Simulation summary

a free-standing (001) film of 6 cation layers cut from polar orthorhombic (Pca21) HfO2, polar axis c, 1×2 cell, with 2 × (OH⁻ added on the positive face and H⁺ added on the negative face), doped with 2 Lu for Hf and 1 O vacancy per 52 Å² cell, dopants in the outermost cation layer at the polarization's positive face | LDA on r²SCAN+rVV10 geometries (remark: the same calculation in r2SCAN+rVV10 missed its lab check; includes a lasting rearrangement of the host) | segregation energy from the film's middle (negative if favorable) 0.07 eV per Lu